DFT results

Pd₃NiCo₂Ti₆ in Cmmm, #65; r2SCAN (remark: doubtful: the cell and its end members may not have kept one structure); ΔE_mix vs. P4/mmm Ti₂CoPd and P4/mmm Ti₂NiPd: 1.201 meV/atom